Simulation summary

Q: What does PET-OMat-S (machine-learned potential) give for the (100) surface of Pd3Ni (I4/mmm) (3.8 Å film)?
A: The surface energy σ is 1.5 J m⁻².

Task: estimate the HSE06 result for the (10-10) surface plane of CaIn2Bi2 (P63/mmc) (8.0 Å thin film) (remark: doubtful: it includes the strain energy of another functional's geometry).
Answer: surface energy σ 0.6 J m⁻²

Q: What does r2SCAN+SOC give for the (101) surface of Rh5Al (P4/mmm) (10.6 Å film) (remark: doubtful: it includes the strain energy of another functional's geometry)?
A: The surface energy σ is 2.3 J m⁻².

Q: What does PET-MAD-S 1.6 (machine-learned potential) give for the (001) surface plane of TlI3 (Pnma) (9.6 Å thin film)?
A: The surface energy σ is 0.1 J m⁻².

Task: estimate the r2SCAN+SOC result for the (110) surface of Sn5As4P (I4/mmm) (11.3 Å film) (remark: doubtful: it includes the strain energy of another functional's geometry).
Answer: surface energy σ 0.4 J m⁻²

Q: What does LDA give for the (100) surface of stannite Cu2HgSiTe4 (I-42m) (9.1 Å film) (remark: doubtful: it includes the strain energy of another functional's geometry)?
A: The surface energy σ is 0.9 J m⁻².

Task: estimate the HSE06 result for the (10-10) surface of Ta4W2Mo3 (P-3m1) (11.7 Å film) (remark: doubtful: it includes the strain energy of another functional's geometry).
Answer: surface energy σ 3.5 J m⁻²

Q: What does vdW-DF2 give for the (110) surface of Ti13Ni2 (P-1) (8.3 Å film) (remark: doubtful: it includes the strain energy of another functional's geometry)?
A: The surface energy σ is 1.7 J m⁻².